1. BaRhAl6 [P4/mmm, #123]: LDA electronic DOS in a window of about ±0.2 eV centered on the Fermi energy 0.384 states/eV per atom
2. SrMn2Sb2 [I4/mmm, #139], under 0.5 GPa: GGA-PBEsol electronic DOS in a window of about ±0.2 eV centered on the Fermi energy 0.233 states/eV per atom, maximum atom-resolved spin moment 3.477 μ_B
3. Mg6PtIn2 [P-62m, #189]: vdW-DF-cx (remark: doubtful) electronic DOS in a window of about ±0.2 eV centered on the Fermi energy 0.330 states/eV per atom
4. NbMoS3Se [P3m1, #156]: LDA (VWN) electronic DOS in a window of about ±0.2 eV centered on the Fermi energy 0.512 states/eV per atom
5. BaZn3 [P4/mmm, #123]: LDA+SOC electronic DOS in a window of about ±0.2 eV centered on the Fermi energy 0.593 states/eV per atom
6. IrCuZnAl [I-4m2], on the lattice of IrCuZnGa: HSE06 electronic DOS in a window of about ±0.2 eV centered on the Fermi energy 0.236 states/eV per atom, mean magnitude of the group velocity on the Fermi surface 9.033 10⁵ m/s
7. Lu2PtAg [P4/mmm]: HSE06 electronic DOS in a window of about ±0.2 eV centered on the Fermi energy 0.466 states/eV per atom, mean magnitude of the group velocity on the Fermi surface 7.702 10⁵ m/s
8. Hf3FeRh2 [P4/mmm, #123]: LDA electronic DOS in a window of about ±0.2 eV centered on the Fermi energy 0.874 states/eV per atom, spin polarisation near the Fermi level 10.39 %, maximum atom-resolved spin moment 0.800 μ_B
9. InGaNBi [Pm]: rev-vdW-DF2 electronic DOS in a window of about ±0.2 eV centered on the Fermi energy 0.215 states/eV per atom
10. TiCoSi [P-62m]: HISS (remark: doubtful: the average over energy may be far from the value at the Fermi level itself, and can even change the other way) electronic DOS in a window of about ±0.2 eV centered on the Fermi energy 0.347 states/eV per atom
11. HfFeNiSi2 [I-4m2, #119], under uniaxial strain of -1.6% in the [001] direction: r2SCAN+SOC electronic DOS in a window of about ±0.2 eV centered on the Fermi energy 0.513 states/eV per atom, E(ε) − E(0) 3.220 meV per atom, uniaxial normal stress (compression negative) -4.437 GPa
12. MgZr2Si [P4/mmm, #123]: LDA electronic DOS in a window of about ±0.2 eV centered on the Fermi energy 0.822 states/eV per atom, mean magnitude of the group velocity on the Fermi surface 3.803 10⁵ m/s